Within r²SCAN+rVV10, the PbTiO$_{3}$ (100) [Pm-3m]/BaTiO$_{3}$ (100) [P4mm] interface is found to have a work of separation per unit area of 2.62 J/m2, a shortest film–substrate distance of 1.99 Å and an interfacial dipole energy of 3.10 eV.